DFT results

## β-Hg (I4/mmm, No. 139), (110) surface plane, 13.4 Å thick
PBEsol results
vacuum work function: 4.51 eV
observed: Hg (solid): work function = 4.49 eV (bulk, stated for liquid or solid)

## tetragonal SrCu2Sb2 (P4/nmm, No. 129), (100) surface plane, 9.0 Å thick
PBEsol results
vacuum work function: 4.06 eV